Crystal, Space group, Case, Functional, Remark, Result
aqueous-phase deprotonation [Sn(NH2OH)(H2O)4]²⁺ → [Sn(NH2OH)(OH)(H2O)2]⁺ + H⁺ + H2O, -, "ligand, in any protonation state: hydroxylamine", r²SCAN-D4/SMD//B3LYP-D4 with no outer waters and a literature proton hydration energy, the same calculation in ωB97M-V/SMD missed its lab check; the method's mean absolute error on like measurements is 4.0 log units, acidity constant pK_a at 25 °C -1.0
In3AlAs4, P-43m, "Re on Al's site, an ordered alloy, in the growth that favours it most, with chemical potentials relative to the elements of 0 eV for Re and -1.04 eV for Al", r²SCAN+rVV10 with HSE06 band edges, not checked against measurements, "formation energy (charge +3, Fermi level at VBM) 2.23 eV; formation energy (charge +2, Fermi level at VBM) 1.73 eV; formation energy (charge +1, Fermi level at VBM) 2.02 eV; formation energy (charge 0, Fermi level at VBM) 2.59 eV; formation energy (charge -1, Fermi level at VBM) 4.11 eV; formation energy (EF = Eg/2) 2.54 eV"
B2H6 on rutile TiO2(110) with a fluorinated surface of 5.2 terminal and 5.2 bridging F per nm², -, 0.87 intact molecules per nm², HSE06-D3//r²SCAN+rVV10, "not checked against measurements; depends on the slab's thickness; the surface is metastable, as it has a lower form; at best metastable, as a reacted form is lower in r2SCAN+rVV10", "electronic adsorption energy ΔE_ads, exothermic negative -0.28 eV"
β-Si3N4(0001) bearing 6.0 NH2 groups and 6.0 NH groups per nm², -, "reaction N-SiHCl2* + NH2 → N-SiHCl(NH2)* + Cl (ligand's substitution by a radical; following N-H* + SiHCl3 → N-SiHCl2* + HCl; the grafted Si is bonded to one NH of the surface), periodic surface cell, 1.50 nm²", transition-state theory on RPBE//r²SCAN+rVV10, not checked against measurements; a barrierless path may exist; a higher saddle may lie on the way; a lower path may exist, "log10 of the number of barrier crossings per second per free site from the gas at 1 Torr, 100 °C -4.5; log10 of the number of barrier crossings per second per free site from the gas at 1 Torr, 200 °C -3.0; log10 of the number of barrier crossings per second per free site from the gas at 1 Torr, 300 °C -2.1; log10 of the number of barrier crossings per second per free site from the gas at 1 Torr, 400 °C -1.4"
zinc-blende GaAs, F-43m, "N on As's site next to a vacancy of Ga, in its lowest form at each charge", DD-r²SCAN, -, "lowest diagonal component of the elastic dipole tensor in its principal axes, for charge state -2 and a Fermi level at the valence band edge (positive if it swells the crystal) -20.7 eV; median eigenvalue of Pij for q = -2 and EF = Ev (positive = lattice expansion) -15.6 eV; largest eigenvalue of the defect force-dipole tensor at charge -2, with the Fermi level at the valence band edge (positive when the defect expands the lattice) -6.8 eV"
amorphous In-Ga-Zn oxide (In:Ga:Zn = 2:3:1), -, "In atom (bonded to 6 O; 3.98 Å from the defect) at an O vacancy with one H 4.2 Å away (charge -1; as H on metal; the missing O was bonded to 2 In and 2 Ga; the metals nearest to the vacant site are In at 1.6 Å, Zn at 1.8 Å, Ga at 1.9 Å, Ga at 3.1 Å and Ga at 3.6 Å)", LAK on r²SCAN geometries, "such values missed their lab check, which had only other elements; a learned potential made the glass; it may ionize in a larger cell; metals trap two of the electrons, and in HSE06 such forms are almost never as stable as charge +1", nuclear quadrupole interaction constant C_Q(¹¹⁵In) -241 MHz
amorphous Ga-Zn oxide (Ga:Zn = 1:1), -, "O atom (bonded to 2 Ga and 2 Zn; to 1 Ga and 2 Zn without the defect; 2.59 Å from the defect) at interstitial H (charge -1; as H on metal; nearest metals Zn at 1.6 Å, Zn at 1.8 Å, Ga at 3.1 Å, Ga at 3.2 Å and Zn at 3.3 Å)", LAK on r²SCAN geometries, such values missed their lab check; a learned potential made the glass; usually not the lowest form at this charge, ¹⁷O C_Q -2.70 MHz
Si4O5N2-on-silicon system with (001) substrate orientation, -, O atom (bonded to 2 Si at 1.61 to 1.64 Å with an angle of 147°; 2.4 Å from the defect's centre; 0.6 Å into the amorphous Si4O5N2 from the interface) at a regular Si-Si bond with added F (charge 0; spin moment 1 μB; 0.9 Å into the Si from the interface) in a stack, r²SCAN ΔSCF on HSE06 geometries, atoms' shifts narrowly missed their lab check; one small model of the interface; the mean of any spin-split line; a bond of the stack has broken, O 1s core-level shift relative to the same atom in the defect-free structure -0.04 eV
baddeleyite-type hafnium dioxide, -, "substitutional Ba on the Hf site paired with substitutional Sn on the Hf site, global-minimum configuration found for each charge state", HSE06, not checked against measurements, "relaxation volume ΔV_rel of the -1 charge state, Fermi energy at the valence band edge 19.5 Å³; relaxation volume ΔV_rel of the -1 charge state, Fermi energy at the conduction band edge 19.5 Å³"
bare Cu(100) surface, -, "surface Cu atom (bonded to 8 Cu, and to O of the adsorbate; 0.1 Å above the adsorbate-free surface's top heavy atom) beside intact adsorbed acetic acid, adsorbate coverage of 0.99 per nm²", r²SCAN ΔSCF on r²SCAN+rVV10 geometries, -, "binding energy of the Cu 2p3/2 photoemission line (zero at the Fermi level, calibrated using one measured line) 932.38 eV; Cu 2p3/2 CLS relative to the substrate component -0.42 eV; Cu 2p3/2 CLS in the initial-state approximation, relative to the substrate peak -0.54 eV; screening component of the substrate-referenced copper 2p3/2 binding-energy shift 0.12 eV"
(001)-oriented polar orthorhombic Hf0.5Zr0.5O2 (space group Pca2_1) between short-circuited titanium-terminated TiN(111) electrodes, -, "8 cation planes thick, ordered alloy, rock-salt TiN strained to fit the film, abrupt single-domain model, polarization counted from cubic fluorite, with Y in place of all the outermost cations and 1/2 O removed for each outermost cation at its top interface, polarized toward the top interface", RPBE on r²SCAN+rVV10 geometries, not checked against measurements, Ez in the film (+z along the out-of-plane polarization) -1.4 MV/cm
hexagonal La2O3, P-3m1, "C on La's site, net spin 1 μB at charge -2 and 2 μB at charge -3, in a metastable form at charge -3", DD-r²SCAN, it has rearranged away from the named sites; one charge is never the lowest (negative U); the same atoms are lower as another defect; one vibration describes it poorly; from an extrapolated curve; such values missed their lab check, "S (q = -3, from the q = -2 geometry) 42"
zinc telluride, #216, "substitutional C on the Zn site, 1 × 10²⁰ neutral defects per cubic centimeter", PBEsol (partly with r²SCAN force constants) + T-matrix and Boltzmann transport, "the same calculation in r2SCAN missed its lab check; from a small supercell, whose images affect the defect strongly", LTC at 300 K with a 20 nm boundary MFP 2.38 W/(m K); LTC at 300 K with a 100 nm boundary MFP 4.48 W/(m K); LTC at 300 K with a 1000 nm boundary MFP 7.88 W/(m K)
"vapour-phase ligand metathesis Pt(CH3)2(1,5-C8H12) + SiCl4 → Pt(CH3)Cl(1,5-C8H12) + SiCl3CH3", -, "cod: 1,5-cyclooctadiene", ωB97X-D3(BJ), -, "ΔSr(T = 298 K, P = 1 bar) 17.5 J/(mol K); ΣZPE(products) − ΣZPE(reactants) 2.1 kJ mol⁻¹"
a single Pt adatom at a B step (with a triangular microfacet) of Ti(0001), -, -, r²SCAN+rVV10, this method missed its lab check on barriers, diffusion barrier for hopping along the lower step edge 0.162 eV; Ea for step descent by hopping (initial state at the upper step edge) 1.376 eV; energy barrier for an adatom at the upper step edge to descend by exchange with a step-edge atom 0.331 eV
α-cristobalite SiO2(101) surface with 4.9 single silanol groups per nm², -, "O atom (in ClOV; bonded to V; accepting an H bond from O) of the adsorbed product of the step O-VOCl2* + H → O-VOCl* + HCl (earlier: VOCl3 binds at O-H and loses Cl as HCl), adsorbate coverage of 0.61 per nm²", HSE06 ΔSCF on r²SCAN+rVV10 geometries, "its lab check passed, but had no case like this; the product may have lower forms", "O 1s core-level binding energy (CLBE, from the surface's pre-adsorption vacuum level, aligned to one measured peak) 536.82 eV; O 1s CLS relative to the substrate component -1.13 eV"
4H-carborundum, -, "substitutional B on the Si site paired with substitutional B on the Si site, 4H polytype, charge 0, C1 symmetry, local vibrational mode: the 2nd highest of 4, mostly of atoms other than the defect's B and B, in a phonon gap", RPBE at r²SCAN's lattice, "its lab check passed, but had no case like this", harm. freq. 715 cm⁻¹
single chromium adatom at a close-packed step of W(110), -, -, transition-state theory on PBEsol with r²SCAN+rVV10's prefactor, the same calculation in r2SCAN+rVV10 missed its lab check on barriers; functionals disagree on its spin, ledge-diffusion hop rate per path along the step bottom at 25 °C 5000 s⁻¹; ledge-diffusion hop rate per path along the step bottom at 100 °C 290000 s⁻¹; ledge-diffusion hop rate per path along the step bottom at 250 °C 3e+07 s⁻¹; ledge-diffusion hop rate per path along the step bottom at 400 °C 3.8e+08 s⁻¹
aqueous cleavage of the Si-O bond of Si(OH)2-O in the ring Si(OH)2O(SiH2O)4 (a cluster model of SiO2) by OH⁻ with N(CH3)4⁺, -, "3 additional explicit water molecules, 1 M preassociated etchant, associative pathway", r²SCAN-D4/SMD//B3LYP-D4, this method missed its lab check, "ΔG‡(25 °C, largest rise from reactants or any earlier minimum) 63.8 kJ mol⁻¹; log10 of the Eyring rate constant per bond (s⁻¹) at 25 °C and 1 M preassociated etchant 1.6"
elemental tantalum, #136, "substitutional Pd atom, most stable of the symmetry-inequivalent sites", r2SCAN, -, Bader charge on Pd -1.56 e; μ(Pd) 0 Bohr magnetons; relaxation volume ΔV_rel -5.1 Å³; shortest Pd-Ta interatomic distance 2.66 Å
ScAl, #221, "Al vacancy diffusion, self-diffusion, rich conditions limited only by precipitation of the pure elements or spontaneous vacancies, not by secondary compounds", r2SCAN, "this method missed its lab check; the whole cell distorts, so it may depend on the cell's size; an upper bound; diffusion in real samples may be far faster", "Ea for diffusion, equilibrium cv, Sc-rich 3.18 eV; Ea for diffusion, equilibrium cv, Al-rich 4.17 eV"
pristine GaN(10-10), -, "N atom (in H7NSi3; bonded to 3 Si) of reacted trisilylamine (split into H7NSi3 (on N) and 2 × H (on Ga)), adsorbate coverage of 1.01 per nm²", r²SCAN+rVV10, other products may be lower, shortest N–Si bond length 1.72 Å; maximum bond distance r_max(N–Si) 1.76 Å; z − z(top heavy atom of the adsorbate-free surface) 2.4 Å
"Ge(OH)F2-OSiH3 (SiGe-oxide cluster model), Ge-O bond cleavage by H2O2 (aq) with O-O kept", -, "3 additional explicit water molecules, 1 M etchant, associative mechanism", ωB97M-V/SMD//B3LYP-D4, this method missed its lab check, "G_rel of the 4th intermediate (adduct, 25 °C, separated reactants as reference) 14.9 kJ mol⁻¹; Gibbs free energy of the fifth transition state (Ge–O bond cleavage) relative to the separated reactants at 25 °C 32.2 kJ mol⁻¹; free energy of the product complex with respect to the isolated reactants at 25 °C 21.8 kJ mol⁻¹"
an antiparallel bilayer of CdI2-type ZnBr2 on ZrSe2 sliding from AbC AcB to AbC BaC stacking, -, "sites lettered from the bottom, anions in capitals, strained to a common lattice", optB86b-vdW, not checked against measurements, "unit cell length a 3.751 Å; change in the electrostatic potential discontinuity, top-side minus bottom-side vacuum -81.2 mV; 2D ferroelectric polarization (half the magnitude of the out-of-plane dipole change per area on switching) 0.360 pC/m"